Calculated properties

| Crystal | System | Method | Remark | Result |
|---|---|---|---|---|
| AlH(Me-amd)* decomposition to AlH* and Me-amd* on Co(0001) | Me-amd: N,N'-dimethylacetamidinate | optB88-vdW//rev-vdW-DF2 | the same calculation in rev-vdW-DF2 missed its lab check | activation barrier from the adsorbed reactant 1.04 eV |
| reaction Ru(CH3)Cp(CO)2* → Ru(CH2)Cp(CO)2* + H* on Ru(0001) precovered with 6.3 CH3 per nm² | surface cell area 1.59 nm² | rev-vdW-DF2 | this method missed its lab check on clean surfaces' barriers; the layer rearranges into a higher form than its reference, and a lower one may exist; the barrier may be too high, as the path starts above the reactants' lowest state; the search may have missed a lower arrangement of the layer | activation barrier from the adsorbed reactant 0.64 eV |
| reaction Ni(EtCp)2* → Ni(EtCp)* + (EtCp)* on Al/Ni-terminated NiAl(110) precovered with 1.8 CH3CH(CH2)CH3 per nm² | surface cell area 1.64 nm² | r2SCAN+rVV10//rev-vdW-DF2 | the same calculation in rev-vdW-DF2 missed its lab check on clean surfaces' barriers; DFT didn't follow the whole path | activation barrier from the adsorbed reactant 0.78 eV; energy of the transition state relative to the gas-phase reactant 0.06 eV |
| reaction Ir(MeCp)(chd)* → Ir(chd)* + (MeCp)* on Ir(211) precovered with 7.7 O per nm² | 1.82 nm² cell, chd: 1,3-cyclohexadiene | rev-vdW-DF2 | this method missed its lab check on clean surfaces' barriers; an adsorbate's ring lies on the surface, and has nearly left its metal; an adsorbed state may be short-lived | activation barrier from the adsorbed reactant 0.00 eV |